Simulation summary

rev-vdW-DF2 gives the band of the O-H stretch of weakly hydrogen-bonded OH bonded to Si (the 2nd highest in wavenumber of 3 such; one mode per cell) at the reacting site after the step O-H* + HfI4 → O-HfI3* + HI on hydroxylated (101) face of α-cristobalite SiO2 with 4.9 OH nm⁻² present as single silanols (1.6 nm² surface cell) (remark: such values missed their lab check in r2SCAN+rVV10; the product may have lower forms) a harmonic frequency ω of 3568 cm⁻¹. G0W0@ωB97X-D3(BJ)//ωB97X-D3(BJ) predicts that gaseous Ru(acac)(cod) (name: (acetylacetonato)(1,5-cyclooctadiene)ruthenium) (remark: not checked against measurements) has a negative of the energy of occupied level 19 relative to vacuum, counted from the highest, degenerate levels grouped of 12.5 eV, a negative of the energy of occupied level 20 relative to vacuum, counted from the highest, degenerate levels grouped of 12.9 eV, a negative of the energy of occupied level 21 relative to vacuum, counted from the highest, degenerate levels grouped of 13.4 eV, a negative of the energy of occupied level 22 relative to vacuum, counted from the highest, degenerate levels grouped of 13.5 eV, a negative of the energy of occupied level 23 relative to vacuum, counted from the highest, degenerate levels grouped of 13.9 eV and a negative of the energy of occupied level 24 relative to vacuum, counted from the highest, degenerate levels grouped of 14.2 eV. HSE06 hybrid DFT gives W at the Hf position in HfO2 in Pca2_1 (charge -1, spin 3/2, about C1 symmetry, nucleus: Hf with 7 O at 2.05 to 2.22 Å, 3.4 Å from the atom with the most spin) (remark: the electron may be partly the host's own) a ∫(ρ↑ − ρ↓) dV over the atom's Voronoi cell of 0.006 electrons, a local s-channel spin population (PAW-sphere projection) of 0.001 electrons and a d contribution to the site's PAW-sphere spin magnetisation of 0.005 electrons. r2SCAN meta-GGA predicts that an O atom (bonded to 2 In, 1 Ga and 1 Zn; 2.88 Å from the defect) at an O vacancy (charge +2; the missing O was bonded to 2 In, 1 Ga and 1 Zn; nearest metals Ga at 1.6 Å, Zn at 1.9 Å, In at 2.5 Å, In at 2.7 Å and In at 3.3 Å) in amorphous In-Ga-Zn oxide (In:Ga:Zn = 2:1:2) (remark: not checked against measurements; a learned potential made the glass; includes a lasting rearrangement of the glass; without the cell's charged background, about 0.2 eV higher per unit of positive charge; with the core hole its sign may differ) has an initial-state contribution to the O 1s binding energy shift from the average over O atoms in the defect-free film of 0.37 eV and a ΔEB(O 1s, initial state) with respect to the same site in the defect-free cell of 0.56 eV. HSE06 ΔSCF on r2SCAN geometries gives the Hf-O pair (Hf_Al–O_i) in alpha-Al2O3 (charge +1, atom: O with 1 O at 1.43 Å, 1 Al at 1.73 Å and 1 Hf at 2.25 Å, part of the defect) (remark: such values missed their lab check) an O 1s core-level binding energy shift from the defect-free crystal of 2.19 eV. optB88-vdW on rev-vdW-DF2 geometries gives an ordered monolayer of the carboxylic acid C7H5F9O2 (R-COOH → RCOO* + ½ H2, R = 1H,1H,2H,2H-perfluorohexyl) on bare Co(0001) (2.72 molecules per nm², 1 per cell) (remark: not checked against measurements) a reaction energy per molecule relative to the uncoated surface and gas-phase molecules (negative = favorable) of -1.67 eV. HISS predicts that Hg at the Ge position in rutile GeO2 in P4_2/mnm (total spin moment of 2 μB in the 0 charge state and 1 μB in the -1 charge state) (remark: such values missed their lab check) has an emission bandwidth at 0 K for electron capture by a center of charge 0 of 0.64 eV and a PL band width W(0 K) for hole capture by the -1 state of 0.59 eV. r2SCAN on r2SCAN+rVV10 geometries gives one triplet O2 molecule in amorphous HfAl2O5 (at one cell's bottleneck, in a ring of 4 Al, 1 Hf and 5 O atoms, centred 1.74 Å from the nearest atom of the undisturbed glass, closest contact O to O 2.27 Å) (remark: not checked against measurements; a learned potential made the glass; the search can miss sites where the gas takes an electron or reacts; for the intact gas, which may also react with the glass) a permeation energy barrier ΔE_perm (top of the easiest pathway through the glass, with the free gas as zero) of 3.45 eV and an activation energy for diffusion, from the most stable site to the top of the easiest path through the glass of 1.74 eV. r2SCAN+rVV10 predicts that the band of the symmetric B-H stretch of BH2 bonded to two Ge (one mode per cell) at the reacting site after the step B2H6(g) → BH3* + BH3(g) (at two bonded surface atoms (bare Ge and bare Ge)) on otherwise H-covered Ge(110) (1.4 nm² cell) (remark: the product may have lower forms) has a mean length of the bonds involved in the stretch of 1.194 angstrom and a longitudinal Cartesian force constant between the bonded atoms of 21.8 eV/Å². ωB97M-V//r2SCAN+rVV10 gives the reaction Zn* + F* + Sn(acac)2(g) → Zn(acac)* + SnF(acac)(g) at a top Zn atom (originally bonded to 5 F) on (101) facet of ZnF2 (1.32 nm² supercell) (remark: not checked against measurements) a reaction energy of the ligand's uptake of -0.66 eV. DD-PBE0 on HSE06 geometries gives the Pt-Na pair (Pt_Si–Na_i) in Si-I (charge 0, spin 1/2, about C1 symmetry, nucleus: Pt with 4 Si at 2.32 to 2.38 Å and 1 Na at 2.67 Å, part of the defect and with the most spin) (remark: transition-metal guests' couplings missed their lab check; the ground state is unsure; the orbital term is left out, and may be large) a b(¹⁹⁵Pt) (A∥ = a_iso + 2b) of 213 MHz. r2SCAN meta-GGA predicts that the B-vacancy pair (B_Si–V_N) in β-Si3N4 in P6_3/m (N sublattice position coordinated by 3 Si atoms, mean separation 1.73 Å, total spin magnetization 1 μB (charge state +1), 0 μB (charge state 0)) (remark: one charge is never the lowest (negative U); this method missed its lab check) has a (+1/0) donor level above the valence band of 0.21 eV and a (+1/0) donor level below the conduction band of 4.77 eV. PBEsol on rescaled r2SCAN geometries predicts that F at an interstitial site in WSi2 in I4/mmm (additional low-energy F_i geometry, neighbours Si ×1 and W ×2, nearest pristine-lattice Si site at 1.04 Å) (remark: not checked against measurements) has an energy above the r2SCAN ground-state configuration (F coordinated by 1 Si and 1 W, ZPE not included) of -0.04 eV. r2SCAN meta-GGA gives substitutional As on the Al site near the interface of Al2O3 on cation-terminated In0.5Ga0.5As(001) (2.1 Å into the amorphous Al2O3 from interface 1, the upper cation-terminated (001) face of In0.5Ga0.5As against Al2O3, at a site bonded to 6 O) (remark: one site in one model; includes a wider rearrangement of the stack; not converged with the cell's size; the same calculation in HSE06 missed its lab check) an effective correlation energy U_eff at charge state +1 of -1.43 eV. optB88-vdW//rev-vdW-DF2 gives CH3CH2OH adsorbed on Ru(0001) precovered with 2.9 tmm per nm² (1.02 nm² cell, tmm: trimethylenemethane) (remark: the same calculation in rev-vdW-DF2 missed its lab check on clean surfaces; it binds differently on the clean surface) a shift in adsorption energy vs. the clean surface (positive if weaker) of 0.47 eV. B3LYP-D4/C-PCM gives the second transition state in the aqueous cleavage of the Si-Si bond of SiF3-Si(OH)3 (a cluster model of silicon) by F⁻ (3 further explicit waters, etchant at 1 mol/L, associative path; at this point: Si-O forms and H transfer) a r(Si–Si_leaving) of 2.404 angstrom, an unsigned wavenumber of the imaginary mode of 311 cm⁻¹, a forming Si–O bond distance of 1.881 angstrom and an angle θ between the incipient bond and the bond to the leaving group (LG) of 84 degrees. r2SCAN meta-GGA predicts that B diffusion along the Σ9 (114)[1-10] symmetric tilt grain boundary in bcc Mo (remark: this method missed its lab check) has a total activation energy for diffusion along [1-10] of 1.91 eV, a total activation energy for diffusion along [22-1] of 3.57 eV, an activation energy in the easiest direction minus the bulk value of 0.63 eV and an activation energy in the easiest direction minus the bulk value, plus the segregation energy of -2.82 eV. rev-vdW-DF2 predicts that N diffusion from a deeper to a shallower site at Ni/Si-terminated NiSi(010) (lattice setting b < a < c, most weakly held atom of the N overlayer at 5.2 × 10¹⁴ atoms/cm² (3 per cell), the remaining atoms left on the surface, initial state the most stable site at depth 2.15–4.3 Å, final state the most stable site at depth ≤ 2.15 Å) (remark: not checked against measurements; not the effective barrier, as the route passes a lower minimum that would trap the atom) has an energy of the saddle point relative to the starting site, without zero-point energy of 1.06 eV. r2SCAN meta-GGA gives substitutional Bi on the P site at the P-core 30° Shockley partial in InP in F-43m (Burgers vector 1/6⟨112⟩, line along ⟨110⟩, glide plane (111), core structure: glide set, with its core atoms paired along the line, one defect per 16.7 Å of line) a nearest-neighbour distance of Bi in the bulk, charge state 0 of 2.80 angstrom, a Lowdin charge of Bi, bulk defect in charge state 0 of -0.04 e and a relaxation volume Ω_rel in the bulk for charge state 0 of 20.3 Å³. LAK predicts that interstitial H in a stack of monoclinic HfO2(010) between TiN(001) electrodes with 3.7 more O per nm² (4.5 Å from the electrode's outer plane at interface 1, in the monoclinic HfO2, 9.4×10¹³ per cm²) (remark: one site in one model) has a Bader electron transfer from the defect to the electrode of 0.55 and a net atomic charge of H from Bader analysis of 0.61 e. r2SCAN meta-GGA gives Pd at the Zr position in ZrO2 in P4_2/nmc (remark: this charge state isn't settled) a Pd–O nearest-neighbour bond length for charge +6 of 1.89 angstrom and a displacement of Pd from the lattice site in charge state +6 of 0.76 angstrom. DD-r2SCAN predicts that interstitial O in wurtzite AlN in P63mc (net spin 0 μB at charge 0 and 1 μB at charge -1) (remark: one charge is never the lowest (negative U); such values missed their lab check) has a Franck–Condon relaxation energy in charge state 0 after a vertical transition from charge state -1 of 2.85 eV. r2SCAN on HSE06 geometries gives Ni at the Ti position in rutile (TiO2) (charge -2, spin 1, about D2h symmetry, nucleus: O with 2 Ti at 1.86 to 1.87 Å and 1 Ni at 2.05 Å, 2.05 Å from the atom with the most spin, mean of 4 alike) a ¹⁷O nuclear quadrupole coupling e²Qq/h of 1.50 MHz and a ∫(ρ↑ − ρ↓) dV over the atom's Voronoi cell of 0.044 electrons. r2SCAN+rVV10 predicts that the band of the Ga-C stretch of CH3 bonded to Ga (one mode per cell) at the reacting site after the step AlMe2* → AlMe* + Me* (earlier: AlMe3 monomer dissociates at its bond to Me) on bare amorphous InGaZnO4 (1.2 nm² surface cell) (remark: such values missed their lab check in r2SCAN+rVV10; one small patch, and a learned potential made the glass; the product may have lower forms) has a harmonic frequency ω of 598 cm⁻¹ and a harmonic band position after H → D exchange of 547 cm⁻¹.